{"formula": "Li₈Sb₂Te", "sg": "Immm, No. 71", "xc": "HSE06", "calculated Eg [eV]": 1.43}
{"formula": "HfZr5N6", "sg": "C2/m", "xc": "r2SCAN", "G-modulus [GPa]": 160, "Young's modulus E [GPa]": 400}
{"formula": "K₂MnO₃(101) slab", "sg": "Cmcm, No. 63", "xc": "r2SCAN+U", "surface formation energy [J m-2]": 0.63}
{"formula": "kesterite Cu₂BeSnS₄", "xc": "the RPA on formation and cohesion (on r2SCAN's orbitals)", "E_coh (RPA) [eV atom⁻¹]": 3.67}